{"compound": "NbAu", "space_group": "#11", "method": "r2SCAN", "remark": "without LO-TO splitting", "highest optical phonon frequency at Γ [1/cm]": 236}
{"compound": "Ti3Mo5", "space_group": "#69", "method": "r²SCAN+SOC", "D(E) averaged from about 0.2 eV below to about 0.2 eV above EF [states/eV per atom]": 1.069}